Simulation summary

1. Ti$_4$GaC$_2$S [No. 187], Ge incorporated on the Ga sublattice, 1 in 4: TASK N(E) within ~0.4 eV of E$_F$ 0.299 states/eV per atom
2. In$_2$TeSe (11$\bar{2}$0) surface [No. 166], 4.2 Å film: PBEsol N(E) within ~0.2 eV of E$_F$ 0.470 states/eV per atom